When a Hf$_5$Co$_4$Pd(110) slab [#123] (8.8 Å thin film) is calculated with DFT (PBEsol), the density of electronic states g(E) within roughly 0.2 eV on either side of the Fermi level is 0.753 states/eV per atom, the spin polarization around the Fermi energy is 4.80 % and the largest local magnetic moment (spin contribution) is 0.296 Bohr magnetons. We ran HSEsol on CaYPt$_2$ [#225] and found that its density of electronic states g(E) within roughly 0.2 eV on either side of the Fermi level is 0.379 states/eV per atom and its avg. Fermi velocity v$_F$ is 9.315 10⁵ m/s.